Simulation summary

Crystal	Case	Functional	Remark	Result
O interstitial near the interfaces of a ZrO₂/SiO₂/Si(001) gate stack	0.9 Å into the amorphous SiO₂ film, measured from interface 1 (top (001) surface of Si in contact with SiO₂), bonds to Si: 2 at charge +1, 2 at charge -2	hybrid DFT (HSE06)	one site in one model; a metastable level; its rebonding leaves an atom further out short of a bond; the defect moves or rebonds away from this site; not converged with the cell's size; this method missed its lab check	thermodynamic charge-state transition energy (0/-1) from the top of the silicon valence band 0.75 eV; thermodynamic transition level (0/-1), energy below the conduction band minimum of Si 0.38 eV; (0/-1) charge transition level above the VBM of amorphous SiO₂ 4.64 eV; Ec − E(0/-1), amorphous SiO₂ 2.83 eV; (0/-1) charge transition level above the VBM of amorphous ZrO₂ 3.84 eV; Ec − E(0/-1), amorphous ZrO₂ 1.22 eV
O-vacancy defect near the Al-doped HfO₂/SiO₂/Si(001) interfaces	0.5 Å into the amorphous SiO2 from interface 2, the first interface of SiO2 with HfO2	HISS	one site in one model; one charge is only metastable; includes a wider rearrangement of the stack; the same calculation in HSE06 missed its lab check	thermodynamic charge-state transition energy (+2/0) from the top of the silicon valence band -0.20 eV; thermodynamic charge-state transition energy (+1/0) from the top of the silicon valence band -1.24 eV
near-interfacial V_Si center in an Al₂O₃-on-Si(001) stack	1.8 Å into the Si from interface 2, the lower (001) face of Si against Al2O3, at a site bonded to 4 Si	hybrid DFT (HSE06)	one site in one model; a nearby site is lower; a lower state of another sort isn't counted; includes a wider rearrangement of the stack; the carrier is trapped on other atoms nearby; this method missed its lab check	thermodynamic charge-state transition energy (-1/-2) from the top of the silicon valence band 1.13 eV; thermodynamic transition level (-1/-2), energy below the conduction band minimum of Si -0.01 eV; (-1/-2) charge transition level above the VBM of amorphous Al₂O₃ 4.56 eV; Ec − E(-1/-2), amorphous Al₂O₃ 0.88 eV
interstitial boron close to the interface of SiO₂ with the (001) face of silicon (model 2)	0.6 Å into the Si from interface 1, bonded to 2 O + 1 Si at charge +1, bonded to 2 O + 1 Si at charge -1	TASK	one site in one model; one charge is only metastable; includes a wider rearrangement of the stack; not converged with the cell's size; the same calculation in HSE06 missed its lab check	thermodynamic charge-state transition energy (0/-1) from the top of the silicon valence band 1.02 eV
an N vacancy with added 2 H near the interface of Si3N4 on Si(001)	3.7 Å into the amorphous Si3N4 from interface 1	TASK	one site in one model; one charge is only metastable; the glass itself may hold the carrier; the passivant doesn't stay bonded at the defect; the defect moves or rebonds away from this site; the same calculation in HSE06 missed its lab check	thermodynamic charge-state transition energy (+3/+1) from the top of the silicon valence band -0.84 eV
near-interfacial V_Si center in a HfO₂-on-Si(001) stack	0.3 Å into the Si from interface 2, the lower (001) face of Si against HfO2, at a site bonded to 2 O + 2 Si	HISS	one site in one model; one charge is only metastable; includes a wider rearrangement of the stack; the same calculation in HSE06 missed its lab check	thermodynamic charge-state transition energy (0/-1) from the top of the silicon valence band 1.59 eV
a regular Si-Si bond with added N near the interface of Si4O5N2 on Si(001)	0.1 Å into the amorphous Si4O5N2 from interface 2	hybrid DFT (HSE06)	one site in one model; the defect moves or rebonds away from this site; this method missed its lab check	thermodynamic charge-state transition energy (+1/0) from the top of the silicon valence band 0.24 eV; thermodynamic charge-state transition energy (0/-1) from the top of the silicon valence band 0.64 eV
O-vacancy–H complex near the interface of Hf₀.₅Zr₀.₅O₂ on SiO₂ on Si(001)	0.1 Å into amorphous Hf₀.₅Zr₀.₅O₂ from interface 2, the first SiO₂/Hf₀.₅Zr₀.₅O₂ interface	DFT (r2SCAN)	one site in one model; the passivant doesn't stay bonded at the defect; includes a wider rearrangement of the stack; its depth differs with its charge; the same calculation in HSE06 missed its lab check	thermodynamic charge-state transition energy (+3/+1) from the top of the silicon valence band 0.22 eV
interstitial H near the Si₂N₂O/Si(001) interface	5.6 Å on the Si side of interface 1, coordinated by 2 Si at charge +1 and by 1 Si at charge -1	hybrid DFT (HSE06)	one site in one model; a metastable level; this method missed its lab check	thermodynamic charge-state transition energy (+1/0) from the top of the silicon valence band 0.95 eV; thermodynamic transition level (+1/0), energy below the conduction band minimum of Si 0.18 eV; (+1/0) charge transition level above the VBM of amorphous Si₂N₂O 2.43 eV; Ec − E(+1/0), amorphous Si₂N₂O 2.58 eV